Calculations on a surface O atom (bonded to Ga and 2 Zn; accepting an H bond from O; 2.9 Å below the adsorbate-free surface's top heavy atom) beside intact adsorbed SiMe2(NMe2)2 on amorphous InGaZnO4 with 6.9 OH groups/nm² (θ = 0.86 nm⁻²) with r2SCAN ΔSCF on r2SCAN+rVV10 geometries (remark: its lab check passed, but had no case like this; one small patch, and a learned potential made the glass; the surface is metastable, as it has a lower form; a bond of the surface opens) yield a core-level O 1s binding energy (from the vacuum level of the adsorbate-free surface, calibrated to one measured line) of 535.08 eV, a core-level O 1s binding-energy shift (relative to the substrate's own line) of 0.53 eV, an initial-state part of the O 1s shift (relative to the substrate's own line) of 0.19 eV and a final-state (screening) part of the O 1s shift (relative to the substrate's own line) of 0.34 eV.